{"formula": "ordered Hf0.5Ti0.5Ni4", "sg": "P4/m", "xc": "WC", "remark": "doubtful: it includes the strain energy of another functional's geometry", "enthalpy of mixing ΔH_mix from the I4/m end members TiNi4 and HfNi4 [meV/atom]": 4.631}